First-principles data

formula & case & theory & formation energy with Fermi level in mid gap [eV] \\
\hline
α-Mg$_3$As$_2$ & interstitial Li (Li$_{\mathrm{i}}$), in the growth environment that most promotes this defect & r2SCAN with HSE06 band edges & -0.45 \\